compound & symmetry & theory & shear modulus (VRH average) [GPa] & modulus of elasticity (Hill average) [GPa] & largest normal-mode wavenumber at the simulation cell's Brillouin-zone center [1/cm] & ΔE$_{mix}$ vs. Pmma CdZnSnO$_4$ and Pmma CdZnGeO$_4$ [meV/atom] & isotropic Poisson ratio (VRH) & longitudinal sound velocity v$_l$ (polycrystalline) [km s⁻¹] \\
\hline
Cd$_2$Zn$_2$SnGeO$_8$ & Pmm2, #25 & PBEsol & 41.22 & 113.2 & 717.0 & 7.857 & 0.373 & 5.619 \\